Calculated properties

r²SCAN+U gives Ba4La2Cu2O9 (P-4n2) a formation enthalpy of -2.7 eV per atom.

DFT (r2SCAN) gives orthorhombic Y4Zn5Si6 (#36) a mean atoms-in-molecules (AIM) charge on Y of 1.65 e, a mean atoms-in-molecules (AIM) charge on Zn of 0.03 e and a mean atoms-in-molecules (AIM) charge on Si of -1.13 e.

DFT (r2SCAN) gives SrNi6Si4 (P-6m2) an interband part of Im ε(ω) at a photon energy of 3 eV of 9.9 and an interband part of Im ε(ω) at a photon energy of 5 eV of 8.8.

DFT (r2SCAN) gives Sr3AuGa (C2/m) a formation enthalpy of -0.5 eV per atom.

r²SCAN+U predicts that monoclinic Mn(CO3)2 (manganese(IV) carbonate) (#14) has a modulus of rigidity of 41.1 GPa, a Young's modulus E of 98.2 GPa, a ν of 0.20, a crystallographic density Dx of 3.21 g cm⁻³, an inverse volume compressibility of 39.9 GPa and a universal anisotropy index A^U of 5.0.

DFT (r2SCAN) gives monoclinic Ag2ZnGa5 (#12) an interband part of Im ε(ω) at a photon energy of 3 eV of 9.5 and an interband part of Im ε(ω) at a photon energy of 5 eV of 2.7.

DFT (r2SCAN) predicts that monoclinic YFeC2 (#9) has a second-order elastic constant C44 of 88.4 GPa, a second-order elastic constant C55 of 82.5 GPa, a second-order elastic constant C66 of 106 GPa, a second-order elastic constant C15 of 11.8 GPa, a second-order elastic constant C25 of 1.2 GPa and a second-order elastic constant C35 of 2.1 GPa.

DFT (r2SCAN) gives cubic Ta6RhPd (#200) a DOS(EF) of 0.63 per eV per atom.

DFT (r2SCAN) gives La6WO12 (R-3) a ΔE(VB1–VB2) of 0.00 eV.

DFT (r2SCAN) gives tetragonal LaRhAuSn2 (#129) a La 5d partial density of states at the Fermi level per eV per La atom of 0.70, a La 4f partial density of states at the Fermi level per eV per La atom of 0.10, a Rh 4d partial density of states at the Fermi level per eV per Rh atom of 0.46, an Au 5d partial density of states at the Fermi level per eV per Au atom of 0.087, a Sn 5s partial density of states at the Fermi level per eV per Sn atom of 0.031 and a Sn 5p partial density of states at the Fermi level per eV per Sn atom of 0.40.

DFT (r2SCAN) gives La2Pt4Zn3In (P-4m2) an interband part of Im ε(ω) at a photon energy of 0.5 eV of 85, an interband part of Im ε(ω) at a photon energy of 0.75 eV of 70, an interband part of Im ε(ω) at a photon energy of 1 eV of 46, an interband part of Im ε(ω) at a photon energy of 1.25 eV of 25, an interband part of Im ε(ω) at a photon energy of 1.5 eV of 18 and an interband part of Im ε(ω) at a photon energy of 2 eV of 12.

DFT (r2SCAN) gives Sr2PdGe3 (Fmmm) an average Bader volume per Sr atom of 19.7 Å³, an average Bader volume per Pd atom of 27.0 Å³ and an average Bader volume per Ge atom of 26.8 Å³.

r²SCAN+U predicts that tetragonal TlFe(AsO4)2 (#119) has an electron occupation of the 6s subshell per thallium atom of 0.7, a thallium 6s band centre (filled states only, valence band top at zero) of -5.64 eV, an electron occupation of the 6p subshell per thallium atom of 0.7, a thallium 6p band centre (filled states only, valence band top at zero) of -3.63 eV, an electron occupation of the 3d subshell per iron atom of 5.6 and an iron 3d band centre (filled states only, valence band top at zero) of -5.95 eV.

r²SCAN+U gives orthorhombic K2SrNiF6 (#59) a principal EFG component Vzz at the K site of 1.30 ×10²¹ V/m², an asymmetry parameter η of the K EFG tensor of 0.60, a magnitude of the K quadrupole coupling constant of 1.90 MHz, a highest pure quadrupole resonance frequency of potassium of 1.01 MHz, a principal EFG component Vzz at the Sr site of -5.04 ×10²¹ V/m² and an asymmetry parameter η of the Sr EFG tensor of 0.68.

DFT (r2SCAN) gives monoclinic Sc6GeS5 (#12) a second-order elastic constant C11 of 176 GPa, a second-order elastic constant C12 of 51.7 GPa, a second-order elastic constant C13 of 68.2 GPa, a second-order elastic constant C22 of 177 GPa, a second-order elastic constant C23 of 69.2 GPa and a second-order elastic constant C33 of 158 GPa.

DFT (r2SCAN) gives Ta5NiRu6 (Immm) a principal EFG component Vzz at the Ni site of 3.07 ×10²¹ V/m², an asymmetry parameter η of the Ni EFG tensor of 0.09, a magnitude of the Ni quadrupole coupling constant of 12.0 MHz and a highest pure quadrupole resonance frequency of nickel of 6.02 MHz.